Calculated properties

* PtSbP (P2₁/c, monoclinic): r2SCAN meta-GGA unscreened plasma energy of free electrons 1.60 eV, least unscreened plasma energy over polarisations 1.49 eV, lowest plasmon 19.68 eV, sunlight absorbed by an opaque piece 50 %, daylight through a 10 nm film 16 %, width of hyperbolic range 0.00 eV
* La₂Ti₂O₅S₂ (I4/mmm, tetragonal): r²SCAN shifted to the HSE06 gap theoretical onset above band gap 0.72 eV, onset of direct absorption at 10 per μm 3.78 eV, direct absorption at 589 nm 0.087 per μm, efficiency of an ideal solar cell 0.5 μm thick by direct absorption 7.3 %